Calculated properties

- baddeleyite-type HfO2, Sr-Zr pair (Sr_Hf–Zr_Hf), charge state -2: r²SCAN O Bader charge (one atom, 4.3 Å from the defect center) -1.33 e